Simulation summary

monoclinic SrIr2In2 [P21/m, no. 11] | r2SCAN | states at the Fermi level per eV per atom of its element (Sr 4d): 0.22 | states at the Fermi level per eV per atom of its element (Ir 5d): 0.57 | states at the Fermi level per eV per atom of its element (In 5s): 0.054 | states at the Fermi level per eV per atom of its element (In 5p): 0.37